Simulation summary

- surface step Si3H8* → SiH3SiH2* + SiH3* on Si-terminated tetragonal WSi2(112) with a preadsorbed F coverage of 14.5 nm⁻², surface cell area 1.24 nm²: optB88-vdW//rev-vdW-DF2 (remark: the same calculation in rev-vdW-DF2 missed its lab check on clean surfaces' barriers; the surface itself rearranges; the layer rearranges into a lower form than its reference; the layer has a lower arrangement that the search missed; counts from the reactant's rearranged layer; may include a further rebuilding of the surface; a lower path may have been missed; only an estimate, as no saddle converged) activation energy (Ea) relative to the adsorbed reactant state 2.54 eV